Relaxed structures from a DFT study of one Ca atom on free-standing monolayer 1H-MoSe2 with one Mo vacancy

They can include metastable forms and reference structures, such as a clean host or a free molecule. Learned potentials proposed many of the starting structures, and made any amorphous part.

A slab (CaMo26Se54), relaxed in r2SCAN+rVV10:
81
Lattice="14.8664 8.5831 0 -14.8664 8.5831 0 0 0 17" pbc="T T F"
Se -1.646 4.747 6.034
Se 1.644 4.747 6.034
Se -8.242 4.762 5.996
Se -4.94 4.752 6.005
Se 4.937 4.751 6.006
Se 8.24 4.762 5.996
Se -9.885 7.627 6.028
Se -6.59 7.617 5.983
Se -3.289 7.633 5.983
Se -0.001 7.631 5.994
Se 3.287 7.633 5.983
Se 6.587 7.617 5.983
Se 9.881 7.627 6.026
Se -8.276 10.488 6.006
Se -4.966 10.488 5.983
Se -1.64 10.518 5.994
Se 1.638 10.518 5.995
Se 4.963 10.488 5.983
Se 8.273 10.488 6.005
Se -3.332 13.346 6.019
Se 3.329 13.347 6.02
Se -11.595 10.467 6.082
Se 11.592 10.468 6.081
Se 0 13.446 6.065
Se -0.001 1.807 6.221
Se -13.209 7.668 6.242
Se 13.205 7.666 6.237
Mo -4.946 8.58 7.639
Mo -1.647 8.601 7.646
Mo 1.645 8.601 7.646
Mo 4.943 8.58 7.639
Mo 4.956 2.861 7.689
Mo -9.87 5.705 7.679
Mo -6.59 5.717 7.653
Mo -3.305 5.744 7.659
Mo -0.001 5.742 7.679
Mo 3.303 5.745 7.66
Mo 6.588 5.717 7.653
Mo 9.868 5.705 7.678
Mo -8.211 8.575 7.661
Mo 8.209 8.575 7.66
Mo -6.617 11.438 7.652
Mo -3.321 11.422 7.653
Mo 3.319 11.423 7.653
Mo 6.615 11.437 7.652
Mo 9.908 11.444 7.688
Mo -0.002 11.474 7.667
Mo -1.747 14.299 7.718
Mo 1.745 14.299 7.72
Mo -1.671 2.903 7.752
Mo 1.668 2.904 7.753
Mo -11.454 8.569 7.757
Mo 11.452 8.569 7.754
Se -8.223 4.748 9.321
Se 8.221 4.748 9.321
Se -4.951 4.783 9.325
Se 4.948 4.784 9.325
Se -6.567 7.62 9.313
Se 6.565 7.621 9.313
Se -3.297 7.655 9.306
Se -0.001 7.663 9.314
Se 3.295 7.655 9.307
Se -8.241 10.484 9.325
Se -4.968 10.472 9.306
Se -1.651 10.499 9.313
Se 1.649 10.499 9.313
Se 4.966 10.472 9.306
Se 8.239 10.483 9.324
Se -3.381 13.284 9.34
Se 3.379 13.283 9.341
Se -0.001 13.393 9.329
Se 3.33 1.921 9.381
Se -1.672 4.848 9.351
Se 1.669 4.848 9.351
Se -9.784 7.597 9.361
Se 9.783 7.598 9.359
Se 11.534 10.504 9.38
Se -0.001 2.16 9.517
Se -12.929 7.489 9.52
Se 12.93 7.491 9.515
Ca -0.002 17.123 11.017

A slab (CaMo26Se54), relaxed in r2SCAN+rVV10:
81
Lattice="14.8664 8.5831 0 -14.8664 8.5831 0 0 0 17" pbc="T T F"
Se 9.863 7.616 5.941
Se 13.08 7.573 5.854
Se -3.337 13.335 5.943
Se -3.271 1.922 5.977
Se 1.641 4.745 6.047
Se 4.928 4.734 6.019
Se -8.256 4.767 5.986
Se -4.955 4.773 5.968
Se -1.651 4.787 6.002
Se 8.225 4.752 5.968
Se -6.618 7.632 5.982
Se 0 7.634 5.98
Se 3.293 7.617 5.985
Se 6.589 7.607 5.965
Se -3.306 7.651 5.958
Se -8.3 10.485 6.019
Se -4.98 10.494 5.964
Se -1.647 10.512 5.956
Se 1.65 10.499 5.972
Se 4.965 10.475 5.967
Se 8.263 10.484 5.959
Se 3.333 13.34 6.015
Se 0.029 13.416 6.003
Se -9.93 7.63 6.059
Se -0.01 1.829 6.237
Se -11.63 10.446 6.15
Se 1.567 16.252 6.321
Mo -6.599 5.718 7.636
Mo 6.597 5.716 7.644
Mo 9.884 5.71 7.607
Mo -3.319 5.76 7.628
Mo -4.956 8.593 7.625
Mo -1.656 8.608 7.621
Mo 1.646 8.596 7.636
Mo 4.957 8.573 7.63
Mo 8.235 8.574 7.618
Mo 11.527 8.56 7.58
Mo -6.618 11.443 7.643
Mo -3.316 11.439 7.613
Mo 3.323 11.409 7.639
Mo 6.62 11.43 7.627
Mo 9.908 11.44 7.622
Mo -0.005 11.461 7.626
Mo -1.718 14.326 7.603
Mo -1.692 2.924 7.693
Mo 4.961 2.864 7.716
Mo 3.301 5.74 7.673
Mo -0.01 5.756 7.672
Mo -8.234 8.575 7.676
Mo 1.727 14.26 7.71
Mo 4.989 14.278 7.687
Mo 1.618 2.933 7.785
Mo -11.488 8.52 7.816
Se 13.289 7.672 9.107
Se -4.949 4.763 9.285
Se 4.967 4.802 9.335
Se 8.259 4.771 9.293
Se -1.7 4.853 9.319
Se -6.565 7.618 9.305
Se 6.607 7.629 9.292
Se 9.898 7.618 9.264
Se -3.306 7.663 9.284
Se -0.016 7.678 9.301
Se 3.302 7.663 9.304
Se -8.221 10.488 9.336
Se -4.95 10.496 9.285
Se -1.659 10.512 9.279
Se 1.64 10.499 9.291
Se 4.979 10.466 9.292
Se 8.265 10.475 9.281
Se 11.536 10.461 9.281
Se -3.331 13.347 9.267
Se 3.371 13.257 9.336
Se 6.652 13.313 9.309
Se -0.036 13.375 9.281
Se 3.332 1.937 9.403
Se 1.647 4.878 9.37
Se -9.787 7.571 9.389
Se -0.107 2.151 9.513
Se 1.869 15.981 9.571
Ca 1.447 0.849 11.146

A slab (CaMo26Se54, net moment 2 μB), relaxed in r2SCAN+rVV10:
81
Lattice="14.8664 8.5831 0 -14.8664 8.5831 0 0 0 17" pbc="T T F"
Se 0.044 1.903 5.937
Se 3.307 1.91 5.877
Se -4.934 4.737 5.908
Se -1.629 4.774 5.888
Se 1.662 4.809 5.872
Se 4.958 4.776 5.888
Se -9.883 7.609 5.863
Se -6.593 7.608 5.885
Se -3.295 7.622 5.894
Se 6.606 7.632 5.906
Se -13.23 7.675 5.949
Se 0.003 7.652 5.887
Se 3.304 7.652 5.883
Se -8.257 10.476 5.884
Se -4.959 10.475 5.899
Se -1.658 10.504 5.903
Se 1.647 10.519 5.89
Se 4.965 10.5 5.895
Se 8.278 10.478 5.92
Se -6.613 13.336 5.911
Se -3.33 13.332 5.927
Se 6.624 13.335 5.895
Se -0.025 13.398 5.935
Se 3.312 13.363 5.876
Se 9.908 7.608 5.969
Se 11.617 10.435 5.99
Se -1.624 16.224 6.092
Mo 1.682 2.921 7.534
Mo -9.899 5.718 7.543
Mo 0.014 5.749 7.547
Mo 3.308 5.747 7.544
Mo -11.5 8.576 7.528
Mo -8.247 8.563 7.54
Mo 1.655 8.606 7.543
Mo -9.906 11.443 7.537
Mo 3.312 11.458 7.547
Mo -1.588 2.916 7.583
Mo -6.593 5.71 7.552
Mo -3.287 5.721 7.557
Mo 6.598 5.717 7.561
Mo -4.954 8.565 7.551
Mo -1.649 8.591 7.552
Mo 4.946 8.593 7.553
Mo 8.223 8.584 7.591
Mo -6.62 11.417 7.557
Mo -3.324 11.418 7.576
Mo 6.615 11.439 7.566
Mo 9.912 11.436 7.59
Mo -0.002 11.453 7.56
Mo -4.981 14.253 7.6
Mo -1.722 14.253 7.618
Mo 1.692 14.303 7.559
Mo 11.525 8.527 7.66
Se 0.05 1.875 9.149
Se -13.225 7.674 9.127
Se -3.254 1.957 9.232
Se -8.254 4.772 9.208
Se -4.945 4.782 9.22
Se -1.616 4.816 9.228
Se 1.662 4.798 9.211
Se 4.941 4.761 9.205
Se -9.896 7.616 9.209
Se -6.605 7.616 9.207
Se -3.295 7.629 9.21
Se 3.293 7.646 9.207
Se 6.557 7.621 9.225
Se 0.011 7.653 9.204
Se -11.562 10.485 9.185
Se -8.275 10.466 9.203
Se -4.976 10.455 9.221
Se -1.645 10.484 9.22
Se 1.658 10.506 9.206
Se 4.947 10.499 9.212
Se 8.248 10.498 9.244
Se -6.654 13.301 9.23
Se 0.021 13.359 9.218
Se 3.326 13.36 9.218
Se 9.796 7.563 9.262
Se -3.346 13.286 9.271
Se -1.624 16.148 9.329
Ca 11.565 8.513 11.137

A slab (CaMo26Se54), relaxed in r2SCAN+rVV10:
81
Lattice="14.8664 8.5831 0 -14.8664 8.5831 0 0 0 17" pbc="T T F"
Se -4.938 4.745 5.998
Se -8.258 4.768 5.996
Se -1.642 4.792 6.029
Se 1.66 4.789 6.037
Se 4.942 4.756 6.01
Se -9.936 7.636 6.037
Se -6.614 7.614 5.986
Se -3.302 7.638 5.987
Se 0.003 7.646 6.002
Se 3.301 7.65 5.987
Se 6.599 7.622 5.985
Se 9.888 7.61 6.016
Se -8.286 10.485 6.009
Se -4.978 10.479 5.984
Se -1.648 10.503 6.006
Se 1.646 10.511 6.006
Se 4.966 10.501 5.985
Se 8.289 10.489 5.996
Se -6.625 13.338 5.997
Se -3.325 13.324 6.021
Se 3.291 13.366 6.033
Se -3.221 1.865 6.067
Se 3.264 1.893 6.09
Se -0.003 13.387 6.075
Se -1.644 16.176 6.206
Se 1.566 16.259 6.219
Se 0.033 1.874 6.278
Mo -6.596 5.708 7.649
Mo -4.965 8.576 7.642
Mo 4.957 8.594 7.642
Mo 6.624 11.441 7.648
Mo -4.931 2.848 7.67
Mo -1.611 2.947 7.732
Mo 4.954 2.863 7.695
Mo -9.895 5.712 7.68
Mo -3.316 5.748 7.658
Mo 6.596 5.718 7.655
Mo 0.004 5.767 7.688
Mo 3.32 5.768 7.667
Mo 11.509 8.506 7.711
Mo -8.242 8.573 7.663
Mo -1.655 8.594 7.655
Mo 1.655 8.602 7.657
Mo 8.232 8.58 7.653
Mo -6.623 11.431 7.655
Mo -3.336 11.407 7.66
Mo -0.002 11.443 7.686
Mo 3.322 11.432 7.66
Mo -1.721 14.217 7.742
Mo -4.992 14.278 7.675
Mo 1.68 14.268 7.748
Mo 1.692 2.964 7.772
Mo -11.52 8.578 7.757
Se 8.224 4.748 9.322
Se -8.232 4.752 9.316
Se -4.951 4.763 9.317
Se 4.96 4.789 9.33
Se -1.676 4.873 9.35
Se -6.591 7.611 9.31
Se 6.586 7.629 9.309
Se 9.817 7.598 9.337
Se -3.316 7.651 9.31
Se 0 7.676 9.327
Se 3.316 7.672 9.317
Se -8.249 10.478 9.328
Se -4.984 10.461 9.315
Se -1.668 10.481 9.324
Se 1.666 10.491 9.326
Se 4.98 10.485 9.309
Se 8.266 10.488 9.314
Se 11.594 10.466 9.332
Se 3.332 1.922 9.39
Se 1.688 4.899 9.37
Se -9.834 7.605 9.353
Se -3.392 13.262 9.355
Se -0.006 13.324 9.374
Se 3.361 13.296 9.35
Se 0.019 2.24 9.546
Se -1.901 16.044 9.493
Se 1.87 16.085 9.517
Ca 14.827 8.603 11.016

A slab (CaMo26Se54), relaxed in r2SCAN+rVV10:
81
Lattice="14.8664 8.5831 0 -14.8664 8.5831 0 0 0 17" pbc="T T F"
Se -0.001 2.17 6.796
Se -8.211 4.74 6.836
Se 8.209 4.74 6.835
Se -4.936 4.758 6.839
Se 4.934 4.758 6.838
Se -1.67 4.88 6.826
Se 1.667 4.88 6.826
Se -12.989 7.499 6.799
Se 12.986 7.499 6.799
Se -9.806 7.588 6.826
Se -6.578 7.61 6.834
Se 6.575 7.61 6.834
Se 9.803 7.588 6.826
Se -3.304 7.664 6.834
Se -0.001 7.686 6.835
Se 3.301 7.664 6.834
Se -8.279 10.477 6.838
Se -4.988 10.472 6.834
Se -1.654 10.513 6.838
Se 1.652 10.513 6.838
Se 4.985 10.472 6.835
Se 8.276 10.477 6.838
Se -3.395 13.279 6.826
Se 3.392 13.279 6.826
Se -3.267 1.887 6.873
Se 3.264 1.887 6.873
Se -0.001 13.397 6.874
Ca -0.001 0.003 8.5
Mo -4.942 2.852 8.5
Mo 4.94 2.852 8.5
Mo -1.652 3.016 8.5
Mo 1.649 3.016 8.5
Mo -9.847 5.684 8.5
Mo -6.577 5.707 8.5
Mo 6.575 5.707 8.5
Mo 9.845 5.684 8.5
Mo -3.314 5.771 8.5
Mo -0.001 5.797 8.5
Mo 3.312 5.771 8.5
Mo -11.429 8.505 8.5
Mo 11.426 8.505 8.5
Mo -8.212 8.567 8.5
Mo -4.956 8.582 8.5
Mo -1.655 8.617 8.5
Mo 1.653 8.617 8.5
Mo 4.954 8.582 8.5
Mo 8.21 8.567 8.5
Mo -6.637 11.424 8.5
Mo -3.342 11.41 8.5
Mo 3.34 11.41 8.5
Mo 6.634 11.424 8.5
Mo -0.001 11.462 8.5
Mo -1.791 14.228 8.5
Mo 1.788 14.229 8.5
Se -3.267 1.887 10.127
Se 3.264 1.887 10.127
Se -0.001 13.397 10.126
Se -0.001 2.17 10.204
Se -8.211 4.74 10.164
Se 8.209 4.74 10.164
Se -4.936 4.758 10.161
Se 4.934 4.758 10.161
Se -1.67 4.88 10.174
Se 1.668 4.88 10.174
Se -12.989 7.499 10.201
Se 12.986 7.499 10.201
Se -9.806 7.588 10.174
Se -6.578 7.611 10.165
Se 6.575 7.61 10.165
Se 9.803 7.588 10.174
Se -3.304 7.664 10.165
Se -0.001 7.685 10.164
Se 3.301 7.664 10.165
Se -8.279 10.477 10.161
Se -4.988 10.472 10.165
Se -1.654 10.513 10.161
Se 1.652 10.513 10.162
Se 4.985 10.472 10.165
Se 8.276 10.477 10.162
Se -3.395 13.279 10.174
Se 3.392 13.279 10.174
